Computed values

unsupported 6-cation-layer (111) slab cleaved from ferroelectric o-ZrO2 (Pca21), P ∥ c, 1×2 supercell of area 92 Å², 2 OH⁻/H⁺ adsorbate pairs on the +/− polar faces, 2 Al on Zr sites plus 1 V_O, dopants in the first cation layer at the + face
functional: r2SCAN on r2SCAN+rVV10 geometries
remark: not checked against measurements; includes a lasting rearrangement of the host; sensitive to the arrangement of H
change on doping in the vacuum-level step (polarization's positive face minus polarization's negative face): 0.07 eV

unsupported 6-cation-layer (111) slab cleaved from ferroelectric o-ZrO2 (Pca21), P_s ∥ c, OH⁻-covered positive face and H⁺-covered negative face (1 each), 2 Gd on Zr and 1 V_O per 46 Å² cell, dopants in the middle layers
functional: PBEsol on r2SCAN+rVV10 geometries
remark: not checked against measurements; the doped film is only metastable; sensitive to the arrangement of H; its sign can depend on which middle layer the dopants took
change on doping in the vacuum-level step (polarization's positive face minus polarization's negative face): 0.52 eV